Calculated properties

Q: What does TPSS give for LaYFe$_{2}$O$_{6}$ [P4/mmm, no. 123] (remark: doubtful: it includes the strain energy of another functional's geometry)?
A: The ΔE$_{f}$ is -2.36 eV per atom.